Simulation summary

Mn3Ni14Be8Si3 [P4/mmm, tetragonal] by r²SCAN -> theoretical energy gap 0.00 eV